Formula & Space group & Functional & Volume [Å^3/atom] \\
\hline
CsHTe & P21/m & SG4 & 38.6 \\